DFT results

crystal	space group	case	functional	remark	result
LiMnF3	P6322	neutral F interstitial, 30-atom cell	PBE+U	not the ground state	total magnetization of the cell 29 μ_B; maximum spin magnetic moment on a single atom 4.733 μ_B
SiO2	P1	Ag substituting for Si (site 4 of 4), 1 in 8	PBEsol	-	total magnetization of the cell 1 μ_B; maximum spin magnetic moment on a single atom 0.214 μ_B
B$_2$PN	P$\bar{4}$m2	Si substituting for B, 6.25% Si-doped	r²SCAN	doubtful	total magnetization of the cell 0.185 μ_B; maximum spin magnetic moment on a single atom 0.011 μ_B
gamma-indium monoselenide	R3m	Ge substituting for In (site 1 of 2), sublattice concentration 1/14	PBE+D3(BJ)	doubtful	total magnetization of the cell 0.407 μ_B; maximum spin magnetic moment on a single atom 0.047 μ_B
kalsilite (KAlSiO4)	P63	N substituting for O (2-fold site), 12.5% N	PBEsol	-	total magnetization of the cell 1 μ_B; maximum spin magnetic moment on a single atom 0.501 μ_B
Ca$_3$AsCl$_3$	Pm$\bar{3}$m	O substituting for Cl, sublattice concentration 1/12	LDA	doubtful	total magnetization of the cell 0.000 μ_B; maximum spin magnetic moment on a single atom 0.000 μ_B
hexagonal perovskite rubidium nickel chloride	-	neutral Ni-site vacancy, periodic cell with 30 atoms	PBE	-	total magnetization of the cell 8 μ_B; maximum spin magnetic moment on a single atom 1.381 μ_B
wurtzite cadmium sulfide	-	Au substituting for Cd, sublattice concentration 1/18	r²SCAN	-	total magnetization of the cell 1 μ_B; maximum spin magnetic moment on a single atom 0.238 μ_B
In$_6$GaP$_7$	R3m	neutral In-site vacancy (site 2 of 6), periodic cell with 42 atoms	PBEsol	doubtful	total magnetization of the cell 0.975 μ_B; maximum spin magnetic moment on a single atom 0.132 μ_B
Ca3CdO4	Cmmm	P substituting for O (next to 5 Ca and 1 Cd), 1 in 16	PBEsol	-	total magnetization of the cell 0.998 μ_B; maximum spin magnetic moment on a single atom 0.306 μ_B
wurtzite gallium phosphide	P6$_3$mc	neutral P-site vacancy, periodic cell with 36 atoms	PBEsol	doubtful	total magnetization of the cell 0.332 μ_B; maximum spin magnetic moment on a single atom 0.017 μ_B
LuCsS$_2$	P6$_3$/mmc	neutral S-site vacancy, periodic cell with 32 atoms	HSE06	doubtful	total magnetization of the cell 1.499 μ_B; maximum spin magnetic moment on a single atom 0.112 μ_B
MoWTe4	P-6m2	neutral W-on-Te antisite (next to 3 W), 24-atom cell	rev-vdW-DF2	doubtful	total magnetization of the cell 0.176 μ_B; maximum spin magnetic moment on a single atom 0.042 μ_B
SnC	P63mc	B substituting for C (site 2 of 3), 1 in 24	r²SCAN	doubtful	total magnetization of the cell 0.338 μ_B; maximum spin magnetic moment on a single atom 0.063 μ_B
SnZnCdO$_4$	Pmc2$_1$	N substituting for O (site 1 of 4), 6.25% N-doped	r2SCANh	doubtful: the k-mesh, or the interpolation on it, may be too coarse	total magnetization of the cell 1.004 μ_B
FeCrO$_3$	R$\bar{3}$	neutral antisite Fe on the Cr sublattice, periodic cell with 40 atoms	PBE	doubtful: the cell isn't fully relaxed	total magnetization of the cell 14 μ_B; maximum spin magnetic moment on a single atom 3.769 μ_B